Computed values

Crystal  Case  Method  Remark  Result
regular Al-O bond near the interface of amorphous Al2O3 on cubic bixbyite (Ia3̄) In2O3(001)  2.8 Å into the amorphous Al2O3 from interface 1, total charge 0, reaction: Al-O + H2 → Al-H + H-O  DFT (r2SCAN)  one path at one site in one model; the bonds that change differ from those named; not checked against measurements  initial-state energy relative to the isolated neutral site and gas-phase H2 1.04 eV; energy of the transition state with respect to the neutral site plus free H2 1.88 eV; final-state energy on the reaction path, measured from the unreacted neutral site and isolated H2 1.26 eV
an O vacancy near the interface of amorphous HfO2 on amorphous SiO2  1.5 Å into the amorphous SiO2 from interface 1, total charge 0, reaction: the O vacancy + H2 → 2 H on its cations  HISS  one path at one site in one model; the H2 is bound to the site; not checked against measurements  initial-state energy relative to the isolated neutral site and gas-phase H2 0.06 eV; energy of the transition state with respect to the neutral site plus free H2 0.23 eV; final-state energy on the reaction path, measured from the unreacted neutral site and isolated H2 -0.70 eV
normal Al-O bond near the interface of a-HfO2 on a-Al2O3  0.3 Å into the amorphous Al2O3 from interface 2, total charge 0, reaction: among the atoms of Al-O + H2, a step that breaks H-H and forms Hf-H, Hf-H and O-H  DFT (r2SCAN)  one path at one site in one model; not checked against measurements  initial-state energy relative to the isolated neutral site and gas-phase H2 0.57 eV; final-state energy on the reaction path, measured from the unreacted neutral site and isolated H2 1.55 eV
regular Si-O bond near the boundary between an amorphous SiO2 layer and its amorphous InGaZnO4 underlayer (model 2)  2.1 Å into the amorphous SiO2 from interface 1, total charge 0, reaction: Si-O + H2 → Si-H + H-O  hybrid DFT (HSE06)  one path at one site in one model; may include a change elsewhere in the stack; the reactants have a lower arrangement; not checked against measurements  initial-state energy relative to the isolated neutral site and gas-phase H2 0.23 eV